At the r2SCAN+rVV10 level, Y6BiSb3As2 in C2/m shows a cell volume per atom of 28.1 Å3/atom. According to r²SCAN, PdCuZn in P21/m has an avg. Bader vol. (Pd) of 16.4 Å3, an avg. Bader vol. (Cu) of 11.9 Å3 and an avg. Bader vol. (Zn) of 11.6 Å3. According to r²SCAN, Co3SnB in Pm-3m has an unsigned on-site spin magnetic moment (Co, w/ SOC) of 0.98 Bohr magnetons and a total spin moment (SOC included) of 2.73 μB per formula unit. At the r²SCAN level, Na3Li3Sc2F12 in Ia-3d shows a single-crystal elastic constant C11 of 79.3 GPa, a single-crystal elastic constant C12 of 27.8 GPa and a single-crystal elastic constant C44 of 21.4 GPa. According to r2SCAN+rVV10, Sn2P2O7 (stannous pyrophosphate) in C2/c has a ⟨q_Bader⟩(Sn) of 1.50 e, a ⟨q_Bader⟩(P) of 3.88 e and a ⟨q_Bader⟩(O) of -1.54 e. At the r²SCAN level, olivine-type Mn2GeSe4 shows a DOS-weighted average of E − E_VBM over occupied Se 4p states of -3.21 eV. According to r²SCAN, SrAgVO4 in P21/m has an avg. Bader vol. (Ag) of 18.4 Å3, an avg. Bader vol. (Sr) of 17.6 Å3, an avg. Bader vol. (V) of 7.2 Å3 and an avg. Bader vol. (O) of 15.5 Å3. At the r²SCAN level, LaPtAg in Pnma shows a density of states at the Fermi level with spin-orbit coupling of 0.43 per eV per atom. According to r²SCAN, Mg2Ag5Al3 in C2/m has an Ag–Al nearest-neighbor distance of 2.64 Å and a Mg–Ag nearest-neighbor distance of 2.75 Å. According to HSE, Ba3AmTa2O9 in P-3m1 has a computed smallest direct band-gap energy E_g,dir of 0.39 eV. At the r²SCAN level, KCeNiS3 in Cmcm shows a n(K 3p) per atom summed over filled states of 6.0, a DOS-weighted average of E − E_VBM over occupied K 3p states of -14.07 eV, a n(Ce 5d) per atom summed over filled states of 2.2, a n(Ce 4f) per atom summed over filled states of 1.1, a DOS-weighted average of E − E_VBM over occupied Ce 4f states of -1.18 eV and a n(Ni 3d) per atom summed over filled states of 8.6. At the r2SCAN+rVV10 level, Ac4N2Te2Se in C2/m shows an electron effective mass m_n* (density of states) of 1.6 m_0, a 300 K effective density of conduction-band states N_C of 4.9e+19 cm^-3, a ΔE to next CB of 1.13 eV, an effective hole mass of 0.71 m_0, a valence-band density-of-states effective mass of 1.1 m_0 and a N_v at 300 K of 2.8e+19 cm^-3. According to r²SCAN, Ca3Y in R-3m has a Ca 3d PDOS at E_F (states/eV/Ca atom) of 0.58 and an Y 4d PDOS at E_F (states/eV/Y atom) of 1.32. At the r²SCAN level, NbCuZn11 in C2/m shows a n(Nb 4d) per atom summed over filled states of 5.1, a band center ε_4d − E_F of occupied Nb states of -1.74 eV, a n(Cu 3d) per atom summed over filled states of 9.8, a band center ε_3d − E_F of occupied Cu states of -3.70 eV, a n(Zn 3d) per atom summed over filled states of 10 and a band center ε_3d − E_F of occupied Zn states of -7.92 eV. At the r²SCAN level, Mg2Ir5B2As in P4/mbm shows an avg. Bader vol. (Mg) of 5.1 Å3, an avg. Bader vol. (Ir) of 18.9 Å3, an avg. Bader vol. (B) of 6.4 Å3 and an avg. Bader vol. (As) of 13.2 Å3. At the r2SCAN+rVV10 level, RbBBr3 in Pnnm shows a nearest-neighbour B–B distance of 1.70 Å, a B–Br nearest-neighbor distance of 2.06 Å and a Rb–Br nearest-neighbor distance of 3.58 Å.